Simulation summary

At the r²SCAN+SOC level, a neutral Ge vacancy (site 1 of 2) in tetragonal Y8Ge5Sn [I-4] (28-atom cell, chemical potentials of the pure elements) (remark: doubtful: it includes the strain energy of another functional's geometry) shows a defect formation energy of 3.5 eV.

At the HSE06 hybrid DFT level, a (11-20)-oriented surface of rhombohedral Ge9C [R3m] (5.8 Å thick film) (remark: doubtful) shows a work function of 4.5 eV.

According to HSE06 hybrid DFT, a (11-20)-oriented surface of rhombohedral intermetallic YNi4ZnSn2 [R-3m] (4.2 Å thick film) has a work function of 4.2 eV.

According to PBEsol+DMFT, orthorhombic Ni2SnAs (nickel tin arsenide) [Pmmn] has a largest lasting moment of a d shell in the paramagnet of 0.050 μB, a largest instantaneous moment of a d shell of 0.985 μB and a mass enhancement of the quasiparticles of 1.218.

At the BEEF-vdW level, a (101)-oriented surface of tetragonal FrCdP (francium cadmium phosphide) [P4/nmm] (8.0 Å thick film) shows an ionization potential of 3.7 eV.

According to r²SCAN+D3(BJ), an ultrathin sheet of monoclinic PbCdBr2I2 [C2/m] (2L) has a cleavage energy of 0.2 J/m².

According to HSE06 hybrid DFT, a (0001)-oriented surface of C40 chromium disilicide [P6222] (10.5 Å thick film) has an electron affinity of 3.9 eV.

According to DFT (PBEsol), a substitutional Pb impurity at the Al site (site 1 of 2) in monoclinic Al4Zr2C5 (aluminum zirconium carbide) [C2/m] (1 out of 12) (remark: doubtful: it relaxed to a cell whose proportions differ from the given one's by over 8%) has a density of states within about 0.4 eV of the Fermi level of 0.125 states/eV per atom.